Calculated properties

| formula | system | functional | remark | result |
|---|---|---|---|---|
| hydrogen-passivated Ge(100)-2×1 surface with one hydrogen atom on each dimer atom | etch step (*Ge)2(*GeH)GeH + HF(g) + HF(g) → (*Ge)2(*GeH)GeF + HF(g) + H2(g) (HF replacing H, with a second HF as the proton's relay), 1.28 nm² supercell | RPBE//r2SCAN+rVV10 | not checked against measurements | combined adsorption energy E<sub>ads</sub> of both molecules in the pre-reaction complex (negative if favourable) -0.07 eV; reaction energy ΔE<sub>r</sub> (free reactants → free products) -0.33 eV; adsorbed product complex energy with respect to the isolated reactants -0.51 eV; total desorption energy of the two gaseous products 0.18 eV |
| β-Si3N4(0001) with 6.0 NH2 and 6.0 NH per nm² | etch step (*N)2(*NH)SiCl + HF(g) + H2O(g) → (*N)2(*NH)SiF + HCl(g) + H2O(g) (HF replacing Cl, with H2O as the proton's relay), 1.50 nm² cell | RPBE//r2SCAN+rVV10 | not checked against measurements | combined adsorption energy E<sub>ads</sub> of both molecules in the pre-reaction complex (negative if favourable) -0.59 eV; reaction energy ΔE<sub>r</sub> (free reactants → free products) -0.66 eV; adsorbed product complex energy with respect to the isolated reactants -0.89 eV; total desorption energy of the two gaseous products 0.23 eV |
| Si(110), with one H on each top Si atom | etch step (*Si)(*SiH)2SiF + HF(g) + NH3(g) → (*Si)(*SiH)SiF2 + *SiH2 + NH3(g) (HF breaking the Si-Si chain bond, with NH3 as the proton's relay), 1.25 nm² cell | HSE06-D3(BJ)//r2SCAN+rVV10 with a CCSD(T) cluster correction | not checked against measurements | combined adsorption energy E<sub>ads</sub> of both molecules in the pre-reaction complex (negative if favourable) -0.82 eV; reaction energy ΔE<sub>r</sub> (free reactants → free products) -0.33 eV; adsorbed product complex energy with respect to the isolated reactants -0.52 eV; energy required to desorb the volatile reaction product 0.18 eV |
| SiO<sub>2</sub>(101) surface in the α-cristobalite phase with a silanol number of 4.9 OH/nm² (single silanols) | etch step (*O)3SiF + HCl(g) + H2O(g) → (*O)2SiClF + *OH + H2O(g) (HCl breaking the Si-O back bond, with H2O as the proton's relay), 1.63 nm² supercell | HSE06-D3(BJ)//r2SCAN+rVV10 with a CCSD(T) cluster correction | not checked against measurements | combined adsorption energy E<sub>ads</sub> of both molecules in the pre-reaction complex (negative if favourable) -0.68 eV; reaction energy ΔE<sub>r</sub> (free reactants → free products) 0.94 eV; adsorbed product complex energy with respect to the isolated reactants 0.42 eV |
| a-HfO<sub>2</sub> with 6.7 F/nm² | etch step *HfF5 + *O + HF(g) + H2O(g) → *HfF5-F + *O-H + H2O(g) (HF splitting its H-F bond over HfF5 and O, with H2O as the proton's relay), at a site where one Hf atom starts bonded to F at 1.89, F at 2.06, F at 2.09, F at 2.15, F at 2.16, O at 1.96 Å, 1.19 nm² cell | ωB97M-V//r2SCAN+rVV10 | not checked against measurements; one patch of a glass that a learned potential made; one site of one small amorphous model; the surface is metastable, as it has a lower form | combined adsorption energy of the two reactant molecules before reaction (negative = exothermic) -1.90 eV; reaction energy ΔE = E(separated products) − E(separated reactants) -0.58 eV; best-site net reaction energy including product desorption, relative to the separated reactants -0.88 eV; final-state energy before desorption, relative to the separated reactants -1.48 eV |
| H-covered Si<sub>0.5</sub>Ge<sub>0.5</sub>(100) surface (2×1, 1 H on each dimer atom) | etch step (*GeH)(*Si)2SiF + HF(g) + H2O(g) → (*GeH)(*Si)SiF2 + *SiH + H2O(g) (HF breaking the Si-Si back bond, with H2O as the proton's relay), silicon atom with starting bonds of 1.62 Å to fluorine, 2.35 and 2.36 Å to silicon and 2.46 Å to germanium, losing the 2.36 Å bond, 1.22 nm² simulation cell | rev-vdW-DF2//r2SCAN+rVV10 | not checked against measurements; one random arrangement of the alloy | combined adsorption energy E<sub>ads</sub> of both molecules in the pre-reaction complex (negative if favourable) -0.87 eV; reaction energy ΔE<sub>r</sub> (free reactants → free products) -0.84 eV; adsorbed product complex energy with respect to the isolated reactants -1.14 eV; energy required to desorb the volatile reaction product 0.30 eV |
| GaN(0001) with every outermost Ga singly capped (OH:H<sub>2</sub>O = 3:1) | etch step *Ga + *OH + HF(g) + H2O(g) → *Ga-F + H2O(g) + H2O(g) (HF turning OH into H2O, with H2O as the proton's relay), surface unit cell of 1.05 nm² | HSE06-D3(BJ)//r2SCAN+rVV10 | not checked against measurements; other bonds change too; the polar slab has an unscreened field; the surface is metastable, as it has a lower form | combined adsorption energy of the two reactant molecules before reaction (negative = exothermic) -1.35 eV |
| InP(100)-(2×2), ending in P dimers with one H each | etch step *In + *PH + HF(g) + NH3(g) → *In-F + *PH-H + NH3(g) (HF splitting its H-F bond over In and PH, with NH3 as the proton's relay), 1.39 nm² cell | rev-vdW-DF2//r2SCAN+rVV10 | not checked against measurements | combined adsorption energy of the two reactant molecules before reaction (negative = exothermic) -1.14 eV; reaction energy ΔE = E(separated products) − E(separated reactants) -0.52 eV; final-state energy before desorption, relative to the separated reactants -0.77 eV; energy of the desorbed gaseous product relative to its adsorbed state 0.25 eV |